First-principles data

[DFT-r2SCAN] CdMg6S7 [R3m]: formation enthalpy = -1.54 eV/atom
[DFT-HSE06] Ir3RuSc4 [I4/mmm] (remark: doubtful: it includes the strain energy of another functional's geometry): formation enthalpy = -1.15 eV/atom
[DFT (LDA)] Au2HgPbTe4 [I-42m]: formation enthalpy = -0.05 eV/atom
[DFT-r2SCAN] CHfOZr [P4/mmm]: formation enthalpy = -1.86 eV/atom
[PET-OMAD-S (machine-learned potential)] AlIn2La [P4/mmm]: formation enthalpy = -0.38 eV/atom
[DFT-HSE06] MgO4S [F-43m] (remark: doubtful: it includes the strain energy of another functional's geometry): formation enthalpy = -2.09 eV/atom; vs experimental value: MgO4S (Cmcm): formation enthalpy = -1284.9 kJ/mol (298 K)
[DFT-PBEsol] As2LuMg2 [P-3m1]: formation enthalpy = -0.79 eV/atom
[DFT-PBEsol] GeO12Se4Si [P-1]: formation enthalpy = -1.29 eV/atom